Compound, Symmetry, Case, Method, Remark, Result, expt.
orthorhombic Al3As2P, Cmc21, -, PBE, -, static dielectric constant κ 11, -
Cs3KBr4, Im-3m, -, PBE, -, CBM effective mass 0.37 m_e, -
antifluorite Li2S, Fm-3m, -, PBE, -, lattice parameter a 5.706 Å; density 1.643 g/cm^3; average nearest-neighbour interatomic distance 2.471 Å; shortest nearest-neighbor distance 2.471 Å, "a = 5.71 Å (fluorite, X-ray diffraction), density 1.66 g/cm³ (given as specific gravity)"
tetragonal In8AuCuMn2, P422, -, PBE, not the ground state, magnetic moment per atom 0.5 μB/atom, -
rhombohedral BiSbSe2Te, R3m, "2D sheet, 1 layer", r²SCAN+D3(BJ), -, cleavage energy E_cl 0.3 J/m^2, -
wurtzite CdSe, -, -, HSE06, -, calculated lowest direct band-gap energy E_dir 1.635 eV, band gap 1.74 eV (300 K)
trigonal CrCl3, P3212, "neutral vacancy on the Cr sublattice (site 2 of 2), 24-atom cell, Cl-rich", LDA, doubtful: it includes the strain energy of another functional's geometry, formation energy E_f 0.4 eV, -
tetragonal SnSb, P4/mmm, "(110) surface plane, 8.7 Å film", PBE, doubtful, density of electronic states g(E) within roughly 0.2 eV on either side of the Fermi level 0.587 states/eV per atom, -
tetragonal WGeSi, I4mm, "(100) surface plane, 6.6 Å film", WC, -, work function Φ 4.7 eV, -
rock salt ZrN, -, "(110) surface plane, 11.3 Å film", MACE-MPA-0 (machine-learned potential), -, specific surface energy 2.4 J/m^2, -
ThCr2Si2-type Pd2BaAs2, -, "(100) surface plane, 6.8 Å film", r2SCAN, -, density of electronic states g(E) within roughly 0.2 eV on either side of the Fermi level 0.532 states/eV per atom, -
tetragonal Pd3Al2, I4/mmm, "neutral interstitial O atom, 25-atom cell, Al-rich", MACE-MPA-0 (machine-learned potential), -, formation energy E_f -1.0 eV, -
ZrGa2-type Al2Ti, -, "(010) surface plane, 6.0 Å film", PBE, -, calculated energy gap 0.0 eV, -
rhombohedral NbNaO3, R3c, -, PBEsol, -, compression modulus 117 GPa, NbNaO3 (Pbcm): bulk modulus 157.5 GPa (298 K)
trigonal ordered ZnS0.5Te0.5, P3m1, -, r²SCAN+SOC, -, volume per atom 24 A^3/atom, -
orthorhombic ordered Sn0.4Si0.1Ge0.5, Imm2, "Sb substituting for Sn (site 2 of 4), 25% Sb", r2SCAN, -, density of electronic states g(E) within roughly 0.4 eV on either side of the Fermi level 0.237 states/eV per atom, -